First-principles data

- zinc hafnium oxide ZnHfO₃ (R3c): HSE06 hybrid DFT theoretical Eg (direct) 5.34 eV, theoretical band gap including spin-orbit coupling 5.33 eV, theoretical density 8.36 g/cm³, E_hull (compound itself excluded from the hull) 73 meV per atom
- Fe₈PdGa₇Te₈O₄₈(001) surface (C2): r2SCAN meta-GGA (remark: may be polar) γ_surf 1.7 J/m^2